Simulation summary

At the HISS level, C11H17NS3 (P1, triclinic) shows a calculated min. direct gap of 4.789 eV. At the HSE06 level, HfSSe (P63mc) shows a calculated min. direct gap of 2.432 eV. At the PET-MAD-S 1.6 (machine-learned potential) level, Bi3Cu2PSi2 (C2, monoclinic) shows a volume per atom of 25.2 A^3/atom. According to LDA, AgCuPS4 (I-4) (+0.75% biaxial strain in the (001) plane) (remark: doubtful: the average over energy may be far from the value at the Fermi level itself, and can even change the other way) has a density of states N(E) averaged over approximately EF ± 0.2 eV of 0.605 states/eV per atom.